PBEsol+D3(BJ) gives a neutral As-on-P antisite (site 3 of 4) in Ga6P4AsSb (space group P3m1) (36-atom cell, from the pure elements) (remark: doubtful: it includes the strain energy of another functional's geometry) a defect formation enthalpy ΔH$_{f}$ of 0.1 eV. DFT (PBEsol) gives a neutral vacancy on the In sublattice (site 1 of 2) in ordered In$_{0.6}$Ga$_{0.4}$N (space group Imm2, no. 44) (relative to the pure elements, supercell of 30 atoms) a defect formation enthalpy ΔH$_{f}$ of 6.2 eV. DFT (PBEsol) predicts that a neutral vacancy on the Sc sublattice (11-fold site) in Sc$_{5}$Sn$_{2}$Sb (space group I4/mcm, no. 140) (relative to the pure elements, supercell of 32 atoms) has a defect formation enthalpy ΔH$_{f}$ of 1.6 eV. BEEF-vdW gives neutral Ni on the Sn site (next to 7 Ni) in Ni$_{7}$Sn$_{8}$ (space group P2/m, no. 10) (supercell of 30 atoms, under nickel-rich conditions) (remark: doubtful: it includes the strain energy of another functional's geometry) a defect formation enthalpy ΔH$_{f}$ of 0.7 eV. vdW-DF2 gives a neutral vacancy on the P sublattice (site 2 of 2) in InAl$_{5}$P$_{2}$As$_{4}$ (space group P3m1, no. 156) (relative to the pure elements, supercell of 48 atoms) (remark: doubtful: it includes the strain energy of another functional's geometry) a defect formation enthalpy ΔH$_{f}$ of 3.7 eV. DFT (PBEsol) gives a neutral vacancy on the Se sublattice (next to 1 Mo and 2 Ta) in a sheet of TaMoSe$_{4}$ (relative to the pure elements, supercell of 36 atoms) a defect formation enthalpy ΔH$_{f}$ of 2.6 eV. HSE06 hybrid DFT predicts that a neutral Al self-interstitial in CdAl$_{2}$S$_{3}$Se (space group P1, no. 1) (relative to the pure elements, supercell of 35 atoms) has a defect formation enthalpy ΔH$_{f}$ of 3.1 eV. r2SCAN meta-GGA gives a neutral Sn vacancy (site 5 of 8) in Sn8Ge2S9Se (space group P1) (40-atom cell, from the pure elements) (remark: doubtful: it includes the strain energy of another functional's geometry) a defect formation enthalpy ΔH$_{f}$ of 0.0 eV. r²SCAN+D3(BJ) predicts that neutral Sc on the In site (site 4 of 4) in ScIn$_{4}$AlN$_{6}$ (space group C2, no. 5) (relative to the pure elements, supercell of 36 atoms) (remark: doubtful: it includes the strain energy of another functional's geometry) has a defect formation enthalpy ΔH$_{f}$ of -3.5 eV. r2SCAN meta-GGA predicts that a neutral vacancy on the O sublattice (next to 2 Fe and 2 Ti) in FeTi$_{2}$O$_{5}$ (space group Cmcm, no. 63) (relative to the pure elements, supercell of 48 atoms) (remark: doubtful) has a defect formation enthalpy ΔH$_{f}$ of 5.5 eV. HSE06 hybrid DFT gives a neutral vacancy on the Zn sublattice (site 2 of 2) in MgCdZn$_{6}$O$_{8}$ (space group P3m1, no. 156) (relative to the pure elements, supercell of 32 atoms) (remark: doubtful: it includes the strain energy of another functional's geometry) a defect formation enthalpy ΔH$_{f}$ of 6.8 eV. MACE-MPA-0 (machine-learned potential) predicts that a neutral N self-interstitial in In$_{6}$Al$_{2}$N$_{5}$P$_{3}$ (space group Cm, no. 8) (relative to the pure elements, supercell of 32 atoms) has a defect formation enthalpy ΔH$_{f}$ of 1.6 eV.